PBEsol+DMFT gives the Na_Mn defect in hexagonal Mn₃Ge (1 out of 18) a largest persistent d-electron local moment in the paramagnet of 3.447 μB and a largest instantaneous d-shell moment m_inst of 3.620 μB.

PBEsol+DMFT gives tetragonal VNi₅P [P4/mmm] a largest persistent d-electron local moment in the paramagnet of 1.002 μB, a largest instantaneous d-shell moment m_inst of 2.085 μB and a quasi-particle mass in units of the bare band mass of 1.729.

PBEsol+DMFT gives FeCoPt6Ni6 [Cm] a largest persistent d-electron local moment in the paramagnet of 2.758 μB and a largest instantaneous d-shell moment m_inst of 2.937 μB.

PBEsol+DMFT gives the V_Pd (q = 0) defect (site 2 of 4) in tetragonal Ca₂MnPd₉ [P4/mmm] (24-atom host supercell) a largest persistent d-electron local moment in the paramagnet of 4.059 μB and a largest instantaneous d-shell moment m_inst of 4.132 μB.

PBEsol+DMFT gives the Mo_Cr defect in orthorhombic CrAu₅ [Cmmm] (1 out of 4) a largest persistent d-electron local moment in the paramagnet of 4.525 μB and a largest instantaneous d-shell moment m_inst of 4.581 μB.

PBEsol+DMFT predicts that orthorhombic CaNiSi₂ [Cmcm] has a largest persistent d-electron local moment in the paramagnet of 0.034 μB, a largest instantaneous d-shell moment m_inst of 0.950 μB and a quasi-particle mass in units of the bare band mass of 1.069.

PBEsol+DMFT gives cubic MnAl (manganese aluminum) [Pm3̄m] a largest persistent d-electron local moment in the paramagnet of 2.498 μB and a largest instantaneous d-shell moment m_inst of 2.922 μB.

PBEsol+DMFT predicts that the (10-10) surface of C14 HfFe2 [P63/mmc] (4.2 Å film) has a largest persistent d-electron local moment in the paramagnet of 2.043 μB and a largest instantaneous d-shell moment m_inst of 2.462 μB.